crystal, space group, method, result
Mg5Ag3, #139, r2SCAN meta-GGA, single-crystal elastic constant C11 120 GPa; single-crystal elastic constant C12 10.9 GPa; single-crystal elastic constant C13 52.5 GPa; single-crystal elastic constant C33 69.3 GPa; single-crystal elastic constant C44 55.5 GPa; single-crystal elastic constant C66 14.1 GPa
Mo2Si, I4/mcm, r2SCAN meta-GGA, single-crystal elastic constant C11 414 GPa; single-crystal elastic constant C12 213 GPa; single-crystal elastic constant C13 172 GPa; single-crystal elastic constant C33 399 GPa; single-crystal elastic constant C44 149 GPa; single-crystal elastic constant C66 132 GPa
BaMnSe3, C2/c, r²SCAN+rVV10, single-crystal elastic constant C11 75.4 GPa; single-crystal elastic constant C12 28.9 GPa; single-crystal elastic constant C13 24.1 GPa; single-crystal elastic constant C22 76.1 GPa; single-crystal elastic constant C23 26.9 GPa; single-crystal elastic constant C33 89.7 GPa
In2O3, #61, r2SCAN meta-GGA, single-crystal elastic constant C44 77.3 GPa; single-crystal elastic constant C55 80.1 GPa; single-crystal elastic constant C66 61.9 GPa